Simulation summary

When an O atom (bonded to 2 Ga and 1 Zn; 2.73 Å from the defect) at an O vacancy (charge 0; the missing O was bonded to 1 In and 2 Ga; nearest metals Ga at 1.7 Å, Ga at 1.8 Å, In at 2.6 Å, In at 3.2 Å and Zn at 3.5 Å) in amorphous In-Ga-Zn oxide (In:Ga:Zn = 2:3:1) is calculated with HSE06 on r2SCAN geometries (remark: such values missed their lab check; a learned potential made the glass), the ¹⁷O C_Q is 5.53 MHz.
We ran r2SCAN-D4//ωB97X-D3(BJ) on the gas-phase ion-pair formation e⁻ + Fe(chd)(CO)3 → Fe(CO)3⁻ + chd⁺ + e⁻ (chd: 1,3-cyclohexadiene) (remark: not checked against measurements; the double hybrid and the other functionals disagree; a ground state's spin is unsure) and found that its thermochemical threshold E_th(0 K) is 8.55 eV.